First-principles data

Rb2Ba3Ta2W2O15 (P-3m1); r2SCAN; atomic volume: 13.9 Å³ per atom
NaLiN2 (Pnma); r2SCAN; ρ: 2.16 g/cc; energy above the convex hull of competing phases: 22 meV atom⁻¹; cohesion energy: 3.29 eV atom⁻¹
K2NaAlGeS5 (P1); r2SCAN; enthalpy of formation: -1.16 eV atom⁻¹
Pd5CuHg3 (#107); r2SCAN; shear elastic modulus: 40 GPa; E: 109 GPa
Li2Si2O5 (#59), temperature: 300; Boltzmann equation in PET-MAD, on a structure that the potential relaxed and DFT didn't; off-diagonal share of the lattice thermal conductivity at 300 K in an MLIP-based BTE calculation: 1.68 %; relative weight of the four-phonon channel in the scattering of phonons that carry heat, from MLIP-based Boltzmann transport at 300 K: 9.9 %; phonon mean free path at which the normalized cumulative κL reaches 0.5 (BTE with an MLFF, T = 300 K): 29.5 nm; a-axis lattice thermal conductivity at 300 K (BTE, machine-learned potential): 47.97 W m⁻¹ K⁻¹; BTE-calculated LTC along the b axis at 300 K using a machine-learning force field (MLFF): 10.96 W m⁻¹ K⁻¹; c-axis κ_lat at 300 K from Boltzmann transport with a machine-learned force field: 9.17 W m⁻¹ K⁻¹
Li4Cu2Te3 (#164); r2SCAN+D4 with the gap of HSE06, with independent particles; film extinction coefficient at 248 nm: 1.33; Re(ñ) of the film at 248 nm: 2.91
Al2S3 (#62); r2SCAN; net magnetic moment μ: 0.00 Bohr magnetons per atom
BeSiB2N4 (I-42m); r2SCAN; computed Eg^dir: 4.19 eV
LiCaPdAgSb2 (#160); r2SCAN+rVV10; bulk modulus: 64 GPa
ZnTeO3 (#61), temperature: 300; Boltzmann equation in PET-OMat, on a structure that the potential relaxed and DFT didn't; off-diagonal share of the lattice thermal conductivity at 300 K in an MLIP-based BTE calculation: 36.54 %; relative weight of the four-phonon channel in the scattering of phonons that carry heat, from MLIP-based Boltzmann transport at 300 K: 15.9 %; phonon mean free path at which the normalized cumulative κL reaches 0.5 (BTE with an MLFF, T = 300 K): 7.5 nm; a-axis lattice thermal conductivity at 300 K (BTE, machine-learned potential): 0.76 W m⁻¹ K⁻¹; BTE-calculated LTC along the b axis at 300 K using a machine-learning force field (MLFF): 1.10 W m⁻¹ K⁻¹; c-axis κ_lat at 300 K from Boltzmann transport with a machine-learned force field: 1.18 W m⁻¹ K⁻¹
Li2SmScFe2H12 (I-42d), temperature: 300; r2SCAN; lattice thermal conductivity along the most conductive direction at 300 K (BTE, r2SCAN): 3.12 W m⁻¹ K⁻¹; Tr(κL)/3 of the isotopically pure material at 300 K (BTE, r2SCAN functional): 3.03 W m⁻¹ K⁻¹; four-phonon contribution to the total scattering rate of heat-carrying phonons at 300 K (BTE, r2SCAN): 14.0 %; phonon mean-free-path at a normalised accumulated thermal conductivity of 0.5 at 300 K (Peierls–Boltzmann equation, r²SCAN): 27.5 nm; aa component of the lattice thermal conductivity tensor at 300 K (BTE with r2SCAN force constants): 3.12 W m⁻¹ K⁻¹; κph(300 K) parallel to b from the Peierls–Boltzmann equation at the r²SCAN level: 3.12 W m⁻¹ K⁻¹
(001)-oriented Ag4SbPS6 surface (#8); r2SCAN (remark: perhaps lowered by a distortion); surface energy γ: 0.24 J m-2
stannite Cu2CdSiTe4; HSE06; net magnetic moment μ: 0.00 Bohr magnetons per atom
MnPd8 (#139); phonons alone in PBEsol, with the spins held in order, at 300 K; ρph(300 K): 9.02 μΩ-cm; electron MFP for e-ph scattering ℓe-ph(300 K): 12.6 nm
Mg3Cr2Si3O12 (#230); r2SCAN+U (remark: the magnetic order is undecided); net magnetic moment μ: 0.00 Bohr magnetons per atom
Ge3Te2Cl6 (#147); PBEsol; net magnetic moment μ: 0.00 Bohr magnetons per atom
Pr3Os4Ge13 (Pm-3n); r2SCAN, from the Fermi surface; ⟨ħω_p⟩: 1.87 eV
SrBiO2I (#62), gap: HSE06, wavelength: 193, period: 100, width: 30, height: 150; r2SCAN+rVV10 with the gap of HSE06, with independent particles; Re(ñ) of the film at 193 nm: 2.34; film extinction coefficient at 193 nm: 1.34
CaEuB12O8N8 (#5); HSE06 (remark: the magnetic order is undecided); maximum local magnetic moment: 6.81 Bohr magnetons; net magnetization: 0.26 T; ferromagnetic stabilization energy relative to the lowest competing magnetic order: 0.0 meV per magnetic atom
AgBi5S8 (#12); r2SCAN; atomic volume: 25.6 Å³ per atom
InGaSe3S2 (#9); at 0 K, r2SCAN+rVV10; largest linear electro-optic coefficient at constant strain: 22.92 pm/V; largest product of refractive index cubed and clamped Pockels coefficient: 627.1 pm/V; clamped (n³r/ε)_max with ε along the field: 33.10 pm/V
CdBe3Te4 (#121), carriers: holes; full matrix elements in PBEsol, on HSE06's bands; hole mobility calculated with full matrix elements: 380 cm2/V·s
SrY2B15H2 (I4/mmm); r2SCAN; atomic volume: 10.1 Å³ per atom
Mg2Mn(CN2)3 (#12); r2SCAN; shear elastic modulus: 32 GPa; E: 87 GPa
PtS (P42/mmc), gap: G0W0, wavelength: 193, period: 100, width: 30, height: 150; Meep, on r2SCAN with the gap of G0W0@r2SCAN; wire-grid extinction ratio (ER) at λ = 193 nm: 40.0 dB; wire-grid transmittance T at λ = 193 nm: 26 %
AlSi4C4N (#160); r2SCAN; enthalpy of formation: -0.54 eV atom⁻¹
K3Zn7TlSn6Sb10 (R3c), (10-10) surface; r2SCAN (remark: may be polar); surface energy γ: 0.40 J m-2
NaWO2N (#15), gap: G0W0; G0W0@r2SCAN; computed minimum direct G0W0 band gap without excitonic effects: 4.82 eV
Hf2NbCu (#123); r2SCAN; net magnetic moment μ: 0.00 Bohr magnetons per atom
(10-10)-oriented InPbBi surface (#186); r2SCAN+rVV10; surface energy γ: 0.50 J m-2
SrCdSn2O6 (#148); HSE06; computed Eg^dir: 3.31 eV
LaBiTc2O10 (P1); r2SCAN with independent particles and HSE06's gap; Abbe value: 14.2; polarization anisotropy of the absorption onset: 0.10 eV; IPA optical dielectric constant: 4.85; theoretical maximum solar cell efficiency for a film 500 nm thick: 2.6 %; linear absorption coefficient at a wavelength of 589 nm: 0.00 per μm